DFT results

a shorted capacitor of wurtzite Al0.86B0.14N (0001) between Si-ended NiSi2(111) electrodes, 8 cation planes thick, ordered alloy with zigzag chains of the rarer cation, fluorite-type NiSi2 strained to fit the film, abrupt single-domain model, at the interface that the polarization points away from by r²SCAN+rVV10 (remark: not checked against measurements; the electrode is strained by up to 5.8%; an electrode reconstructed) → N(film)–Si(electrode) contacts per unit interface area 12.6 per nm², minimum distance between N in the film and Si in the electrode 1.85 Å, mean interfacial bond length between film N and electrode Si 1.91 Å, B(film)–Si(electrode) contacts per unit interface area 1.8 per nm², minimum distance between B in the film and Si in the electrode 2.14 Å, mean interfacial bond length between film B and electrode Si 2.14 Å